Simulation summary

Within HSE06, SrSbS4 (space group P-1) (+1.5% biaxial strain in the (001) plane) is found to have a calculated band gap of 1.8 eV. Within LDA, monoclinic CoPtV2Si4 (space group Pm, monoclinic) is found to have a calculated band gap of 0.0 eV. Within HSE06, TiNbPt3Al3 (space group Pmm2) is found to have a calculated band gap of 0.0 eV. Within LDA, rhombohedral Pd6Te5S (space group R32, rhombohedral) is found to have a calculated band gap of 0.0 eV. Within WC, trigonal InSnO3 (space group P-31m, trigonal) is found to have a calculated band gap of 0.9 eV. D022 VNi3 was studied in PBEsol+SOC, where its calculated band gap equals 0.0 eV. chalcopyrite CuAlSe2 was studied in r²SCAN0, where its calculated band gap equals 3.3 eV. Measurements on it find a band gap of 2.67 eV (chalcopyrite). Ti6O (space group P-31m) (+2% uniaxial strain along [0001]) was studied in HSE06, where its calculated band gap equals 0.0 eV. monoclinic Sb2AsS2 (space group C2/m, monoclinic) (+1.5% (100) biaxial strain) was studied in MN12-SX, where its calculated band gap equals 1.0 eV. Within HISS, tetragonal Ba2RuHgN (space group P4/mmm, tetragonal) is found to have a calculated band gap of 0.0 eV. Within HSE06, orthorhombic LaScPtFeZn4 (space group Amm2, orthorhombic) is found to have a calculated band gap of 0.0 eV. Fr4NaAg3S4 (space group C2/m) (at 1 GPa) was studied in HSE06, where its calculated band gap equals 2.7 eV.